At the RPA@PBEsol level, tetragonal Mn2NiPd (P4/mmm) (remark: doubtful: it includes the strain energy of another functional's geometry) shows a ΔE_mix vs. P4/mmm MnPd and P4/mmm MnNi of 56.44 meV per atom.